Compound  Space group  System  Method  E_vac − E_VBM [eV]
tetragonal sodium borohydride(001) surface  P42/nmc  14.5 Å slab  HSE06  7.72
LiGaTe2 (lithium gallium telluride)  -  thin film exposing the (11-20) face, roughly 11 angstroms thick, using the ordered phase's crystallographic axes, outermost tellurium atoms replaced by selenium  vdW-DF-C09  5.11